Calculated properties

Formula & Symmetry & System & Functional & Remark & Result \\
\hline
monoclinic HfO2 & P21/c & Sn on Hf's site next to interstitial Li, net spin 1 μB at charge 0 and 0 μB at charge -1, in a metastable form at charge 0 & HISS & one charge is never the lowest (negative U); such values missed their lab check & vertical luminescence energy for conduction-band electron capture, initial defect charge 0 0.62 eV; vertical excitation energy from the defect level to the CBM, initial charge state -1 3.16 eV \\
amorphous Al2O3 on amorphous InGaZnO4 & - & Ga atom (bonded to 3 O at 1.79 to 1.83 Å and 1 F at 1.93 Å; bonded to the added F; 0.6 Å into the amorphous InGaZnO4 from the interface) at an O vacancy with added 2 F (charge 0; 2.4 Å into the amorphous Al2O3 from the interface) in a stack & r2SCAN ΔSCF on HSE06 geometries & atoms' shifts narrowly missed their lab check; one small model of the interface & ΔBE(Ga 2p) vs. the interior mean of defect-free amorphous InGaZnO₄ 0.30 eV \\